At the DFT (PBEsol) level, Al3Ga3PN5 (P1, no. 1) (remark: doubtful) shows a m_h* (harmonic average over directions) of 0.754 mₑ.

According to DFT-LDA, Tl2BiAsCl8 (Immm) has a m_h* (harmonic average over directions) of 0.491 mₑ.

At the r2SCAN meta-GGA level, Mg3ZnGe2Si2N8 (P1, no. 1) shows a m_h* (harmonic average over directions) of 1.534 mₑ and an alloy formation enthalpy from the P21 parent compounds Zn2GeSiN4 and Mg2GeSiN4 of -2.205 meV/atom.

According to r2SCAN+D3(BJ), InGa5Te6 (Cm, no. 8) has a m_h* (harmonic average over directions) of 0.428 mₑ.